Q: What does r2SCAN+rVV10 give for PtSeO₃ (C2/m)?
A: The average net Bader charge per Pt atom is 0.99 e, the average net Bader charge per Se atom is 2.05 e and the average net Bader charge per O atom is -1.01 e.

Q: What does r²SCAN give for CsPO₂Cl₂ (Pnma)?
A: The conduction-band density-of-states effective mass is 0.92 m_0, the 300 K effective density of conduction-band states NC is 2.2e+19 cm⁻³, the E_CB2 − E_CB1 is 0.28 eV, the effective mass (holes) is 13 m_0, the valence-band density-of-states effective mass is 15 m_0 and the effective density of states in the valence band at 300 K is 1.5e+21 cm⁻³.